Computed values

amorphous InGaZnO4, O atom (bonded to 1 In and 2 Zn; 3.13 Å from the defect) at an O vacancy (charge +2; the missing O was bonded to 3 In and 1 Ga; nearest metals In at 2.2 Å, Ga at 2.2 Å, In at 2.4 Å, In at 2.9 Å and Zn at 3.5 Å) by DFT (r2SCAN) (remark: not checked against measurements; a learned potential made the glass; without the cell's charged background, about 0.2 eV higher per unit of positive charge; with the core hole its sign may differ) -> initial-state chemical shift of the O 1s binding energy from its mean in the defect-free film -0.42 eV, initial-state ΔBE(O 1s) vs. the same atom without the defect 0.30 eV